Computed values

According to optB88-vdW//rev-vdW-DF2, hydrogen loss from adsorbed cyclo[CH2CHCHCH2CHCHCHCH] forming cyclo[CCH2CHCHCHCHCH2CH]* and H* on Al/Cu-terminated θ-CuAl2(101) (remark: not checked against measurements; the surface itself rearranges) has a surface reaction energy ΔE, each adsorbate in its own cell of -0.03 eV.

At the rev-vdW-DF2 on r2SCAN+rVV10 geometries level, the reaction La-O + H2 → La-H + H-O of one molecule with one La-O bond in La2O3 with an amorphous structure (a single bond of length 2.44 Å selected for low TS energy, target La bound to 6 O, departing O bound to 4 La at 90°, 119° and 137° from the bond) (remark: the same calculation in r2SCAN+rVV10 missed its lab check on reaction energies; a learned potential made the glass; other bonds change too; the search is unsure in glasses with a metal; the attacked bond doesn't fully break) shows an energy of reaction from the separated gas molecule and glass, negative when energetically favored of -0.07 eV.

According to optB88-vdW//rev-vdW-DF2, the reaction N2H4* → 2 NH2* on Ru(0001) precovered with 1.3 dmpd per nm² (1.59 nm² cell, dmpd: 2,4-dimethylpentadienyl) (remark: not checked against measurements) has a surface reaction energy ΔE, each adsorbate in its own cell of -1.73 eV.

According to optB88-vdW//rev-vdW-DF2, the reaction CHCHCHCH* → CHCHCH* + CH* on Al-terminated Ni2Al3(10-11) (remark: not checked against measurements) has a surface reaction energy ΔE, each adsorbate in its own cell of -1.41 eV.

According to r2SCAN on r2SCAN+rVV10 geometries, the reaction Si-Si + CH3OH → Si-OCH3 + H-Si of one molecule with one Si-Si bond in amorphous Si:H at 10 at.% H concentration (cell composition H12Si108) (selected typical bond: 2.38 Å, target Si coordination: 4 Si, leaving Si coordination: 4 Si, angles to the bond at the leaving atom: 96°, 110°, 131°) (remark: the same calculation in r2SCAN+rVV10 missed its lab check on reaction energies; a learned potential made the glass; some cells of the glass have a lower form; the search may have missed a lower form) has an energy of reaction from the separated gas molecule and glass, negative when energetically favored of 2.25 eV.

At the RPBE//r2SCAN+rVV10 level, the reaction SiH2Cl* → SiHCl* + H* (decomposition of an adsorbed fragment; the group's H moves to a surface Si atom that is three or more bonds from its site, and its Si atom bonds to a surface Si atom that is two bonds from its site) at the two atoms of one dimer (Ge-SiH2Cl and Ge-Cl) on otherwise clean Si(001)-2×1 (2.36 nm² cell) (remark: not checked against measurements; the reference surface relaxed to a lower form) shows a reaction energy to the product, at the best site found of -0.82 eV.

According to RPBE//rev-vdW-DF2, the reaction Cu(hfac)* → Cu(CF3C(O)CC(CF3)O)* + H* on Al/Cu-terminated η2-CuAl(001) (axes b < c < a) (hfac: hexafluoroacetylacetonate) (remark: this method puts whole depositions too far uphill) has a surface reaction energy ΔE, each adsorbate in its own cell of 0.85 eV.

At the rev-vdW-DF2 level, the reaction Ir(C2H4)2(acac)* → Ir(C2H4)(acac)* + C2H4* on Ir(100) (acac: acetylacetonate) (remark: this method puts whole depositions too far uphill) shows a surface reaction energy ΔE, each adsorbate in its own cell of -1.24 eV.

At the r2SCAN+rVV10//rev-vdW-DF2 level, AlF3* → AlF2* + F* on D0₂₃-ZrAl3(110), Al-terminated (remark: this method puts whole depositions too far uphill) shows a surface reaction energy ΔE, each adsorbate in its own cell of 0.36 eV.

At the PBE0-D3(BJ) on r2SCAN+rVV10 geometries level, the reaction Si-O + CH3OH → Si-OCH3 + H-O of one molecule with one Si-O bond in a-SiOC (9 at.% C, H-free, Si42C10O64 supercell) (single typical site: bond length 1.67 Å, Si under attack with 3 O and 1 C neighbors, departing O with 2 Si neighbors and a bond angle of 131°) (remark: the same calculation in r2SCAN+rVV10 missed its lab check on reaction energies; the glass is a bond-switching model) shows an energy of reaction from the separated gas molecule and glass, negative when energetically favored of 0.27 eV.

At the ωB97M-V//r2SCAN+rVV10 level, the etch step (*C)2CH2 + H(g) → (*C)CH3 + *C• (H• breaking the C-C back bond; once the site has reacted with 1 H2) on hydrogen-terminated diamond(111), one H atom per top C (in-plane supercell area: 0.88 nm2) (remark: not checked against measurements; its electronic state is in doubt) shows a product energy with respect to the separated reactants of -1.18 eV.

At the r2SCAN+rVV10//rev-vdW-DF2 level, Hf(NH3)F3(a) → Hf(NH2)F3(a) + H(a) on HfN(100)-Hf/N (remark: this method puts whole depositions too far uphill) shows a surface reaction energy ΔE, each adsorbate in its own cell of -1.74 eV.

At the r2SCAN on r2SCAN+rVV10 geometries level, the reaction Si-O + HBr → Si-Br + H-O of one molecule with one Si-O bond in fluorosilicate glass (SiOF) with 7% F (modelled as Si36F8O68) (at one 1.63 Å bond picked for a low product, with the attacked Si bonded to 4 O, and the leaving O to 2 Si at an angle of 128° to the bond) (remark: the same calculation in r2SCAN+rVV10 missed its lab check on reaction energies; the glass is a bond-switching model) shows an energy of reaction from the separated gas molecule and glass, negative when energetically favored of 0.09 eV.

At the HSE06-D3(BJ)//r2SCAN+rVV10 level, the reaction GeCl3* → GeCl2* + Cl* (decomposition of an adsorbed fragment; the group's Cl moves to a surface Ge atom that is two bonds from its site, and its Ge atom bonds to a surface Ge atom that is bonded to its site) at neighbouring atoms of two dimers in one row (Ge-GeCl3 and Ge-Cl) on Ge(001)-(2×1) with no spectator adsorbates around the reaction site (2.56 nm² simulation cell) (remark: not checked against measurements; other bonds change too; the surface rearranged as it relaxed) shows an energy of reaction of 0.21 eV.

According to r2SCAN+rVV10//rev-vdW-DF2, Pt(PF3)* → Pt* + PF3* on the Pt(111) surface (remark: this method puts whole depositions too far uphill) has a surface reaction energy ΔE, each adsorbate in its own cell of 0.07 eV.

At the optB88-vdW//rev-vdW-DF2 level, the reaction Ti(CH3CH(CH3)O)* → Ti(CH3CH(CH2)O)* + H* on Si/Ti-terminated C54-TiSi2(131) (axes a < b < c) (remark: this method puts whole depositions too far uphill) shows a surface reaction energy ΔE, each adsorbate in its own cell of 0.35 eV.